GGA-PBEsol predicts that the open step edge parallel to [11-2] between (111) terraces of CoSi<sub>2</sub> (fluorite structure, unreconstructed, terrace ending in a whole Si-Co-Si layer, one layer high, from the vicinal (597) surface with terraces 13.2 Å wide, lowest-energy edge termination in PBEsol at midway chemical potentials, whose least coordinated atom is Si with 5 neighbours, with 1 more Si atom per period than the crystal and its terraces would have) (remark: the same calculation in r2SCAN+rVV10 missed its lab check) has a step energy per repeat unit at the midpoint of the pure-element chemical potential limits of 1340 meV, a step energy per unit length at chemical potentials midway between the pure-element limits of 206.0 meV/Å, a cobalt-rich step-edge formation energy per repeat (μ_Co at its pure-element value) of 1778 meV and a silicon-rich step-edge formation energy per repeat (μ_Si at its pure-element value) of 903 meV. r2SCAN+rVV10 on rescaled PBEsol geometries predicts that the open step (edge ∥ [11-2]) on the (111) surface (Ti termination) of cubic NTi [Fm-3m, no. 225] (unreconstructed, one layer high, from the vicinal (375) surface with terraces 7.4 Å wide, second lowest-energy edge termination in PBEsol at midway chemical potentials, whose least coordinated atom is Ti with 2 neighbours, stoichiometric) (remark: this method missed its lab check; run without spin, though a magnetic state lies lower; the unreconstructed terrace may be unstable against steps) has an E<sub>step</sub> per period along the step of 705 meV and a ledge energy per unit length of 136.0 meV/Å.